Formula	Space group	System	Functional	Remark	Result
α-Ga4GeO8	#12	S_O center (next to 2 Ga and 1 Ge), with 6.25% sulfur	DFT-HSE06	-	calculated maximum bandgap in the neighbourhood of the Fermi energy 3.135 eV; calculated HOMO-LUMO gap 3.135 eV
AgNCO	R-3	Ga substituting for Ag, 1 in 6	DFT-HSE06	-	unit-cell parameter a 16.83 Å; cell length c 5.783 Å; mean dopant–neighbour distance over the 2 closest atoms 2.252 Å; ΔV/V (per-atom volumes) 8.506 %
Ga2Al3As3Sb2	#44	(010) slab, thickness t = 8.3 Å	DFT-HSE06	-	calculated min. direct gap 1.522 eV
IrSnS4	#10	-	DFT (LDA)	doubtful: it includes the strain energy of another functional's geometry	E_form -0.53 eV per atom
V2MoO6	#136	(001) slab, thickness t = 16.5 Å	HSEsol	-	largest local magnetic moment (spin contribution) 1.480 Bohr magnetons
Ca5S4Se	#12	-	DFT-PBEsol	doubtful	electron effective mass 0.39 m₀
Ti3Zn3N	#227	S_N center, 1 out of 4	r²SCAN+D3(BJ)	-	near-Fermi-level density of states (DOS, window half-width ≈ 0.4 eV) 0.655 states/eV per atom
ScRuCoP2	#119	-	DFT-r2SCAN	-	E_form -0.98 eV per atom
Sn2S3	-	Cl_S center (2-fold site) in a sheet, 1 out of 18	r²SCAN+D3(BJ)	-	substitution energy E_sub -0.53 eV
PdGaF6	#2	(010) slab, thickness t = 3.7 Å	DFT-r2SCAN	-	E_vac − EF 9.78 eV
Ni2Cu	I41/amd	(001) surface, 10.5 Å film	vdW-DF2	-	net magnetic moment μ 0.33 μB per atom
Nb4VC5	C2/m	-	optB88-vdW	-	near-Fermi-level density of states (DOS, window half-width ≈ 0.4 eV) 0.427 states/eV per atom
Ba3NiO4	#167	-	HLE16	-	calculated HOMO-LUMO gap 0.870 eV
Ta2Pd3	#139	W_Ta center, 1 out of 10	TM	-	near-Fermi-level density of states (DOS, window half-width ≈ 0.4 eV) 0.691 states/eV per atom
CaScCuSe3	P21/m	(001) surface, 16.9 Å film	DFT-HSE06	-	surface energy γ 0.33 J/m²
Ba3Pd3Cu	-	(001) film, about 15 Å thick (on the ordered crystal's own axes), with Au for the outermost Pd	MS0	-	calculated band gap 0.00 eV
Ag2CuAsO4	#1	Cl_O center (site 3 of 4), 1 out of 16	TPSSh	doubtful	calculated maximum bandgap in the neighbourhood of the Fermi energy 0.637 eV
Zr3RhCu2Al3	P-62m	-	MACE-MPA-0 (machine-learned potential)	-	average volume per atom 17.2 Å3/atom
AlSiTe	#166	-	EV93	-	average ε∞ 8.311; long-wavelength index of refraction (isotropic average) 2.883
Co3Ag2Cu3	#8	V_Co^× center (next to 5 Ag, 2 Co and 5 Cu), 24-atom supercell, referenced to the pure elements	DFT-r2SCAN	-	E_f 0.18 eV
V5Al3	#139	-	DFT-PBEsol	-	near-Fermi-level density of states (DOS, window half-width ≈ 0.2 eV) 0.867 states/eV per atom
GeSb2Te4	#8	-	DFT-HSE06	-	calculated band gap 0.36 eV
CaZnSn	#216	(110) slab, thickness t = 9.3 Å	DFT-HSE06	doubtful: it includes the strain energy of another functional's geometry	surface energy γ 0.74 J/m²
TlCuS	P4/nmm	sheet, 2 layers	HSEsol	-	calculated band gap 0.97 eV